Q: What does PBEsol give for orthorhombic ordered PbTe0.875Se0.125 [Fmm2, no. 42]?
A: The atomic volume is 33.2 Å³/atom.

Task: estimate the r²SCAN+D3(BJ) result for tetragonal Cu4As [I4/m, no. 87] (remark: doubtful: it includes the strain energy of another functional's geometry).
Answer: formation energy from the elements 0.04 eV atom⁻¹

Q: What does r2SCAN give for Bi substituting for Pb (next to 5 S and 1 Se) in Pb4S3Se [Cmmm] (1 in 16)?
A: The unit cell dimension a is 8.569 angstrom, the unit-cell parameter b is 12.05 angstrom, the c lattice constant is 4.231 angstrom, the average bond length at the dopant site (6 nearest neighbors) is 2.912 angstrom and the relative change in mean atomic volume is -0.150 %.

Task: estimate the HSE06 result for a neutral copper interstitial in monoclinic ordered Ga0.25Al0.75P0.75As0.25 [Cm, no. 8] (32-site supercell).
Answer: computed widest DOS gap near the Fermi level EF 1.945 eV and computed energy gap between occupied and unoccupied states 0.000 eV

Task: estimate the HSE06+D3(BJ) result for a neutral copper interstitial in trigonal mercuric bromide (HgBr2) [P-3m1, no. 164] (27-site supercell) (remark: doubtful).
Answer: total spin magnetic moment of the cell 1 μ_B

Task: estimate the r2SCAN result for hexagonal W2MoCrN4 [P-6m2, no. 187].
Answer: unit cell dimension a 2.802 angstrom, c lattice constant 11.25 angstrom, mass density 12.41 g/cm3, mean nearest-neighbour (NN) spacing 2.116 angstrom and smallest interatomic separation 2.054 angstrom

Q: What does r²SCAN+rVV10 give for monoclinic Mn3Al9Ga [C2/m, no. 12] (middle one of the dopant pairs) (remark: doubtful: it includes the strain energy of another functional's geometry)?
A: The pair interaction energy (negative = attractive) is -0.002 eV.

Q: What does HSE06 give for the (110) surface of Pt3Sb2 [Ibam] (16.7 Å film)?
A: The density of states within about 0.2 eV of the Fermi energy is 0.305 states/eV per atom.

Task: estimate the SevenNet-l3i5 (machine-learned potential) result for tetragonal MnBeSe2 [P-4m2, no. 115].
Answer: K0 70 GPa

Task: estimate the r2SCAN result for tetragonal AgCd2GaO4 (100) [I-42m, no. 121] (7.7 Å slab).
Answer: mean nearest-neighbour (NN) spacing 1.949 angstrom, extent of the slab's atomic coordinates along the surface normal 7.348 angstrom and smallest interatomic separation 1.793 angstrom

Task: estimate the HSE06 result for trigonal Pb3Se2Te (11-20) [P-3m1, no. 164] (6.6 Å slab).
Answer: computed minimum vertical band gap 0.473 eV

Q: What does r2SCAN give for tetragonal MnPd6Bi [P4/mmm, no. 123]?
A: The unit cell dimension a is 4.013 angstrom and the c lattice constant is 7.969 angstrom.

Q: What does PBEsol+DMFT give for Mg2CuAs2O8 [P-1]?
A: The maximum long-time d-shell magnetic moment in the paramagnetic phase is 0.863 μ_B and the highest instantaneous on-site magnetic moment of the d electrons is 0.941 μ_B.

Task: estimate the r²SCAN+D4 result for Cd2Zn3S5 [Cm].
Answer: computed widest DOS gap near the Fermi level EF 2.090 eV and computed energy gap between occupied and unoccupied states 2.090 eV

Task: estimate the PBEsol result for orthorhombic ordered Ga0.8Al0.2P0.2Sb0.8 [Imm2, no. 44] (remark: without LO-TO splitting).
Answer: highest Γ-point phonon frequency 363 cm^-1

Q: What does optPBE-vdW give for monoclinic ordered PbS0.2Se0.4Te0.4 (010) [C2/m, no. 12] (6.6 Å slab)?
A: The work function Φ is 4.49 eV.

Q: What does PBEsol give for a neutral vacant tin site in cubic HfRhPdSn [F-43m, no. 216] (32-site supercell, all Δμ = 0 relative to the elemental phases)?
A: The defect formation enthalpy ΔHf is 2.29 eV.

Q: What does BEEF-vdW give for triclinic ordered Zn0.2Cd0.8S0.8Se0.2 [P1, no. 1] (remark: doubtful: it includes the strain energy of another functional's geometry)?
A: The mixing energy relative to Cd5S4Se and Zn5S4Se in the I-4 structure is 4.815 meV/atom.

Task: estimate the PBEsol result for a chromium substitutional on titanium in L12 TiPt3 (1 out of 8) (remark: doubtful).
Answer: density of states within about 0.4 eV of the Fermi energy 0.572 states/eV per atom

Q: What does LDA give for TaNiGa [P31m]?
A: The density of states within about 0.4 eV of the Fermi energy is 0.593 states/eV per atom.

Q: What does BEEF-vdW give for orthorhombic Mo3ReS4Se4 [Pmm2, no. 25]?
A: The density of states within about 0.4 eV of the Fermi energy is 0.240 states/eV per atom.

Task: estimate the HSE06 result for tetragonal Ca4GeTeSe4 [I4/m, no. 87].
Answer: mixing energy relative to Ca4GeSe5 and Ca4GeTe5 in the I4 structure 16.34 meV/atom

Q: What does PBEsol give for tetragonal CaRhAl5 [P4/mmm, no. 123]?
A: The density of states within about 0.4 eV of the Fermi energy is 0.355 states/eV per atom.

Q: What does PBEsol give for monoclinic ordered Hg0.2Zn0.8S0.4Te0.6 [Cm, no. 8]?
A: The computed minimum vertical band gap is 0.405 eV.

Q: What does PBEsol give for rhombohedral Mg8Ag6Sn (0001) [R-3, no. 148] (11.2 Å slab)?
A: The surface formation energy is 0.82 J/m^2.

Q: What does MS-B86bl give for a silicon substitutional on antimony in tetragonal Au5AgSb [P4/mmm, no. 123] (1 out of 4) (remark: doubtful)?
A: The density of states within about 0.4 eV of the Fermi energy is 0.337 states/eV per atom.

Q: What does r2SCAN give for orthorhombic BaMnN3 (100) [Cmcm, no. 63] (6.2 Å slab) (remark: doubtful: the cells may differ in a second way, such as a distortion that only some of them made, so their differences needn't come from the stated change)?
A: The magnetic moment is 0.50 Bohr magnetons per atom.

Q: What does HSE03 give for a tin substitutional on hafnium in monoclinic Ca3Hf2TaN6 [C2/m, no. 12] (1 out of 6)?
A: The density of states within about 0.4 eV of the Fermi energy is 0.148 states/eV per atom.

Task: estimate the PBEsol result for monoclinic CsVSe2 (001) [C2/c, no. 15] (8.0 Å slab).
Answer: IP 4.00 eV

Task: estimate the LDA result for Sb substituting for Sn (site 2 of 3) in Sn3Ge2 [F222] (1 in 18) (remark: doubtful: it includes the strain energy of another functional's geometry).
Answer: ΔE_sub 0.51 eV

Q: What does TM give for SmOBr [P4/nmm]?
A: The computed band gap Eg is 0.00 eV.

Task: estimate the HISS result for tetragonal BaAgCuSb2 (100) [P4/nmm, no. 129] (4.7 Å slab).
Answer: density of states within about 0.2 eV of the Fermi energy 0.315 states/eV per atom